DFT results

## MgBi2Te4, sheet
HISS results
computed max. energy gap near E<sub>F</sub>: 1.765 eV
computed E<sub>gap</sub> (HOMO-LUMO): 1.765 eV

## ordered In<sub>0.5</sub>Al<sub>0.5</sub>Se (space group C2/c), (001) surface, 7.4 Å film
PET-OMat-S (machine-learned potential) results
surface energy per unit area: 0.37 J/m^2

## InSn<sub>3</sub>Te<sub>4</sub> (space group P4/mmm), lead replacing tin (Pb<sub>Sn</sub>) (site 1 of 2), 1 in 12
r2SCAN results
a: 4.480 Å
length of lattice vector c: 12.76 Å
average distance from the impurity site to the 6 nearest atoms: 3.218 Å
relative variation of the volume per atom: 0.533 %

## Pd<sub>3</sub>SbO<sub>8</sub> (space group R-3m), neutral antimony-on-palladium antisite defect (Sb<sub>Pd</sub>), 24-atom cell
PBEsol results
DOS within ~0.4 eV of E<sub>F</sub>: 0.469 states/eV per atom

## VMo (space group Pmmn)
LDA results
DOS within ~0.2 eV of E<sub>F</sub>: 0.820 states/eV per atom

## KHg<sub>2</sub>AlS<sub>4</sub> (space group I222)
PET-OMAD-S (machine-learned potential) results
atomic volume: 25.2 Å^3/atom

## SrAs<sub>2</sub>S<sub>4</sub> (space group P1)
PBEsol results
isotropic shear modulus μ (Hill approximation): 8.91 GPa
aggregate Young's modulus Y (VRH): 23.52 GPa
Poisson's ratio (Voigt–Reuss–Hill average): 0.319
aggregate compressional wave velocity V<sub>P</sub>: 3.106 km s⁻¹
S-wave velocity of the polycrystalline material: 1.600 km s⁻¹
Θ<sub>D</sub> (elastic): 182.6 K

## MgY<sub>2</sub> (space group P4/mmm), zirconium replacing yttrium (Zr<sub>Y</sub>) (13-fold site), 1 in 16
r2SCAN results
substitution energy E<sub>sub</sub>: 0.56 eV

## Hf<sub>3</sub>AuCu<sub>2</sub>Zn<sub>3</sub> (space group P-62m)
BEEF-vdW results
DOS within ~0.2 eV of E<sub>F</sub>: 0.685 states/eV per atom

## Hf3NbAl8 (space group Cm), Si substituting for Al (site 2 of 4), 1 in 24
PBEsol results
DOS within ~0.4 eV of E<sub>F</sub>: 0.448 states/eV per atom

## Ba<sub>3</sub>Nb<sub>2</sub>S<sub>7</sub> (space group I4/mmm), neutral vacancy on the sulfur sublattice (V<sub>S</sub>) (site 1 of 3), 24-atom cell
r2SCAN results
average outward displacement of the defect's nearest neighbors: 0.354 Å
max. displacement of host atoms: 0.354 Å

## In<sub>6</sub>Al<sub>7</sub> (space group R-3m), mercury replacing indium (Hg<sub>In</sub>) (16-fold site), 1 in 24
PBEsol results
remark: doubtful
substitution energy E<sub>sub</sub>: 0.14 eV

## ZrNb<sub>3</sub>N<sub>4</sub> (space group P-6m2), (11-20) surface, 7.5 Å film
r²SCAN+D3(BJ)-ATM+SOC results
remark: doubtful: it includes the strain energy of another functional's geometry
surface energy per unit area: 2.94 J/m^2

## Ga<sub>6</sub>S<sub>6</sub>TeSe<sub>2</sub> (space group C2/m)
LDA results
computed E<sub>gap</sub>: 0.00 eV

## Ta<sub>8</sub>Pt (space group I4/mmm), neutral hydrogen at an interstitial site (H<sub>i</sub>), 27-atom cell, Ta-rich
r²SCAN+SOC results
remark: doubtful: it includes the strain energy of another functional's geometry
formation energy: -0.32 eV

## UCoAl (space group P-62m), (10-10) surface, 22.3 Å film
r2SCAN results
remark: doubtful
vacuum work function: 3.09 eV

## CoI<sub>2</sub>O<sub>6</sub> (space group P2<sub>1</sub>), (001) surface, 9.3 Å film
PBEsol+DMFT results
largest local d moment surviving at long times in the paramagnet: 2.887 Bohr magnetons
largest instantaneous d-shell magnetic moment: 2.910 Bohr magnetons

## MnSb2O6 (space group P-31m), (11-20) surface, 5.2 Å film
HSE06 results
remark: doubtful: the cell's symmetry or starting geometry may have kept it from a lower structure
valence band maximum below the vacuum level: 6.58 eV

## Ti<sub>5</sub>WZn<sub>2</sub> (space group I4/mmm), (100) surface, 11.3 Å film
r2SCAN results
average nearest-neighbor distance ⟨d<sub>NN</sub>⟩: 2.678 Å
distance between the top and bottom atomic planes of the slab: 9.202 Å
closest atom–atom distance: 2.604 Å

## La<sub>2</sub>AgSi (space group P2<sub>1</sub>/m), (010) surface, 8.8 Å film
PBEsol results
surface energy per unit area: 1.01 J/m^2

## Mg<sub>3</sub>Pd<sub>2</sub>Ag<sub>3</sub> (space group P-62m), neutral hydrogen at an interstitial site (H<sub>i</sub>), 24-atom cell
r2SCAN results
max. displacement of host atoms: 0.147 Å

## CaIrO3-type MgGeO<sub>3</sub>, (110) surface, 10.8 Å film
PBEsol results
valence band maximum below the vacuum level: 6.45 eV

## ordered Sc<sub>0.2</sub>In<sub>0.4</sub>Ga<sub>0.4</sub>N (space group Cm)
HSE06 results
average bond length from Ga to its 4 closest atoms: 1.978 Å

## RuC2 (space group Pmmn)
vdW-DF3-opt1 results
atomic volume: 9.5 Å^3/atom